DFT results

At the MACE-MPA-0 (machine-learned potential) level, Mg<sub>2</sub>Nb<sub>3</sub>O<sub>8</sub> (C2/m) shows a softest optical mode frequency at q = 0 (negative if unstable) of -25.73 cm-1.
At the MACE-MPA-0 (machine-learned potential) level, Ta<sub>6</sub>Zr<sub>6</sub>PdPt<sub>3</sub> (R3) shows a softest optical mode frequency at q = 0 (negative if unstable) of 57.26 cm-1.
According to rVV10, CH<sub>7</sub>Ga<sub>3</sub>O (P-1) has a softest optical mode frequency at q = 0 (negative if unstable) of 27.60 cm-1.
According to DFT (LDA), Sn2TiS6 (P-31m) has a softest optical mode frequency at q = 0 (negative if unstable) of -61.80 cm-1.
According to DFT-PBEsol, Zr4C2PSe (P-6m2) has a softest optical mode frequency at q = 0 (negative if unstable) of 108.1 cm-1.
According to PET-OMat-S (machine-learned potential), Fe<sub>5</sub>Ir<sub>4</sub> (I4/mmm) (remark: not the ground state) has a softest optical mode frequency at q = 0 (negative if unstable) of 98.13 cm-1.
At the MACE-MPA-0 (machine-learned potential) level, MoRu<sub>3</sub>Co<sub>2</sub> (P-6m2) shows a softest optical mode frequency at q = 0 (negative if unstable) of 73.76 cm-1.
According to DFT-PBEsol, TiRuRhTl (F-43m) has a softest optical mode frequency at q = 0 (negative if unstable) of 175.7 cm-1.